First-principles data

Crystal, Case, Method, Remark, Thermodynamic charge transition level ε(+1/0) referenced to the In0.5Ga0.5As valence band maximum [eV]
As_Ga defect near the Al2O3/In0.5Ga0.5As(001) interface with cation termination, "3.1 Å into the In0.5Ga0.5As from interface 1, its upper cation-terminated (001) face against Al2O3", r2SCAN, one site in one model; one charge is only metastable; the defect moves or rebonds away from this site; the same calculation in HSE06 missed its lab check, 0.26